When shear displacement of 1/3[1-100] across the (0001) slip plane in silicon carbide in No. 186 (6H polytype, in the glide set, with 10×10²⁰ free holes per cm³) is calculated with HSE06 on r2SCAN geometries (remark: not checked against measurements), the γ_usf with in-plane atomic positions held fixed and relaxation along the plane normal is 2519 mJ/m² and the GSFE at full slip (normal relaxation only) is 1.7 mJ/m². We ran r²SCAN on shear displacement of 1/2[1-10] across the (001) slip plane in titanium disilicide in No. 70 (between atomic planes 2.13 Å apart, axes b < a < c) (remark: not checked against measurements) and found that its γus (normal and lateral relaxation) is 1318 mJ/m² and its position of the unstable stacking fault as a fraction of the slip vector (normal and lateral relaxation) is 0.25. When slip by 1/2[1-10] on (110) in AlSb in F-43m is calculated with HSE06 on r2SCAN geometries (remark: not checked against measurements), the γus (normal and lateral relaxation) is 1195 mJ/m². We ran HSE06 on r2SCAN geometries on shear displacement of 1/3[-12-10] across the (10-10) slip plane in zinc oxide in No. 186 (between atomic planes 0.93 Å apart, between its closer planes) (remark: not checked against measurements) and found that its γus (normal and lateral relaxation) is 1489 mJ/m². When slip by 1/2[1-10] on (110) in TiC in Fm-3m (under 3% compressive strain along the plane's normal, counting the work against that constant stress) is calculated with RPBE on r2SCAN geometries (remark: not checked against measurements), the γ_usf with in-plane atomic positions held fixed and relaxation along the plane normal is 2864 mJ/m². We ran PBEsol on r2SCAN geometries on shear displacement of 1/3[1-100] across the (0001) slip plane in indium nitride in No. 186 (in the glide set, with 10×10²⁰ free holes per cm³) (remark: not checked against measurements) and found that its γ_usf with in-plane atomic positions held fixed and relaxation along the plane normal is 1323 mJ/m² and its GSFE at full slip (normal relaxation only) is 67.1 mJ/m². We ran RPBE on r2SCAN geometries on [100](001) slip in cobalt monosilicide in No. 198 (between atomic planes 1.28 Å apart) (remark: not checked against measurements) and found that its γus (normal and lateral relaxation) is 1691 mJ/m². When shear displacement of 1/3[-1-123] across the (11-22) slip plane in boron nitride in No. 186 (between atomic planes 0.82 Å apart) is calculated with PBEsol on r2SCAN geometries (remark: not checked against measurements), the γus (normal and lateral relaxation) is 6561 mJ/m². When [001](010) slip in zirconium disilicide in No. 63 (between atomic planes 1.54 Å apart, axes c < a < b) is calculated with r²SCAN (remark: not checked against measurements), the γ_usf with in-plane atomic positions held fixed and relaxation along the plane normal is 2121 mJ/m², the normalised shear displacement at the peak of the γ-line, out-of-plane relaxation only is 0.48 and the ideal shear strength (atoms relaxed only normal to the slip plane) is 25.29 GPa. We ran LDA on r2SCAN geometries on shear displacement of 1/6[-1-12] across the (111) slip plane in lead telluride in No. 225 (remark: not checked against measurements; the crystal is soft or unstable, so it depends on the cell's height) and found that its γ_usf with in-plane atomic positions held fixed and relaxation along the plane normal is 356 mJ/m² and its GSFE at full slip (normal relaxation only) is 325 mJ/m². When slip by 1/3[-12-10] on (10-10) in Re in P63/mmc (under 2% tensile biaxial strain in the plane) is calculated with r²SCAN (remark: not checked against measurements), the γ_usf with in-plane atomic positions held fixed and relaxation along the plane normal is 1147 mJ/m², the normalised shear displacement at the peak of the γ-line, out-of-plane relaxation only is 0.5 and the ideal shear strength (atoms relaxed only normal to the slip plane) is 16.88 GPa. When shear displacement of 1/3[2-1-10] across the (0001) slip plane in hafnium in No. 194 is calculated with RPBE on r2SCAN geometries (remark: not checked against measurements), the γ_usf with in-plane atomic positions held fixed and relaxation along the plane normal is 572 mJ/m².